formula & symmetry & case & theory & calculated electronic band gap [eV] \\
\hline
triclinic Bi$_{4}$Sb$_{2}$Se$_{9}$ & P$\bar{1}$, triclinic & - & r2SCAN+D3(BJ) & 0.45 \\
hexagonal InNbS$_{2}$ & P$\bar{6}$m2, hexagonal & - & hybrid DFT (HSE06) & 0.00 \\
hexagonal Sn$_{3}$Mg$_{6}$Ba$_{2}$(10$\bar{1}$0) slab & P$\bar{6}$2m, hexagonal & 15.1 Å thick layer & DFT-PBEsol & 0.00 \\
tetragonal Al$_{4}$GaP$_{2}$As$_{3}$(1 0 0) slab & I$\bar{4}$m2, tetragonal & 5.9 Å thick layer & DFT-PBEsol & 0.22 \\